HSE06 run on Ti-for-Hf substitution in the TiN(001)/a-HfO₂/TiN(001) stack, 8.7 Å from the electrode's outer plane at interface 2, in the amorphous HfO2, at a site bonded to 6 O, 8.6×10¹³ per cm² (remark: one site in one model; a hybrid's energy for a metal is a doubtful reference; not checked against measurements) finished: formation energy at the electrode's Fermi level (against hcp Ti and hcp Hf) = 0.52 eV